MgCd<sub>5</sub>S<sub>2</sub>Se<sub>4</sub> [R3, no. 146], substitutional Zn impurity at the Cd site (Zn<sub>Cd</sub>) (next to 1 S and 3 Se), 1 out of 10; HSE06 (remark: doubtful: it includes the strain energy of another functional's geometry); ΔE<sub>sub</sub> -0.21 eV
Ta<sub>5</sub>Mo<sub>4</sub>Ni [P4/mmm, no. 123], (110) face, film 6.8 angstroms in thickness; r²SCAN; work function Φ 4.77 eV
CoCu [R-3m, no. 166], (11-20) face, film 7.4 angstroms in thickness; rev-vdW-DF2; N(E) within ~0.2 eV of E<sub>F</sub> 0.784 states/eV per atom; degree of spin polarisation around E<sub>F</sub> -51.38 %; highest spin magnetic moment among all atomic sites 1.794 Bohr magnetons
Mg<sub>2</sub>ScPd [Cmcm, no. 63], substitutional Ta impurity at the Sc site (Ta<sub>Sc</sub>), 1 out of 6; HSE06; ΔE<sub>sub</sub> 2.33 eV
α-BiSeO<sub>3</sub>Cl, neutral Se self-interstitial (Se<sub>i</sub>), supercell of 24 atoms; PBEsol; calculated widest DOS gap near the Fermi level E<sub>F</sub> 2.262 eV; calculated E<sub>gap</sub> (HOMO-LUMO) 2.262 eV
BiSO<sub>3</sub>F [P2<sub>1</sub>/m, no. 11], (010) face, film 10.6 angstroms in thickness; PBEsol; ionization potential (IP) 6.28 eV
Mg<sub>2</sub>Au<sub>4</sub>AgZn [P4/mmm, no. 123], neutral Ag antisite on the Au site (Ag<sub>Au</sub>), supercell of 32 atoms; PBEsol; N(E) within ~0.4 eV of E<sub>F</sub> 0.270 states/eV per atom
TiMo3Se7Te [P1], Bi substituting for Se (site 3 of 7), 1 in 14; r2SCAN+rVV10+SOC; N(E) within ~0.4 eV of E<sub>F</sub> 0.470 states/eV per atom
CoPt<sub>2</sub>Ni [R-3m, no. 166]; PBEsol (remark: without LO-TO splitting); ω<sub>max</sub>(Γ) 259 1/cm
CaNiIn<sub>4</sub> [Cmcm, no. 63]; LDA; N(E) within ~0.4 eV of E<sub>F</sub> 0.405 states/eV per atom
La<sub>4</sub>RuAu [C2/c, no. 15], (010) face, film 12.7 angstroms in thickness; HSE06 (remark: doubtful: it includes the strain energy of another functional's geometry); γ<sub>surf</sub> 0.58 J m-2
Ni<sub>3</sub>Fe [P4/nmm, no. 129], (100) face, film 4.9 angstroms in thickness; HSE06; net spin moment 1.43 Bohr magnetons per atom